With DFT-PBEsol, we obtain for bcc In a density of states within about 0.2 eV of the Fermi energy of 0.466 states/eV per atom, a mean Fermi velocity ⟨vF⟩ of 14.96 10⁵ m/s, a C11 of 41.32 GPa, a C12 of 43.95 GPa and a C44 of 11.37 GPa. With DFT-PBE, we obtain for corundum V2O3 (+4.5% shear strain between [11-20] and [1-100]) (remark: doubtful) a density of states within about 0.2 eV of the Fermi energy of 0.284 states/eV per atom and a spin polarisation of the electronic states near the Fermi level of 37.30 %. Calculations on HfZr3C4 (Pm-3m) (+2% uniaxial strain along [111]) with DFT (r2SCAN) yield a density of states within about 0.2 eV of the Fermi energy of 0.107 states/eV per atom, a strain energy Es of 6.575 meV per atom and a uniaxial stress σ (positive in tension) of 8.345 GPa. Calculations on ZrTaC2 (R-3m, #166) (+1.5% shear strain between [1-100] and [0001]) with revTPSS yield a density of states within about 0.2 eV of the Fermi energy of 0.283 states/eV per atom, a mean Fermi velocity ⟨vF⟩ of 7.244 10⁵ m/s, a strain energy Es of 2.039 meV per atom and a shear stress of 3.593 GPa.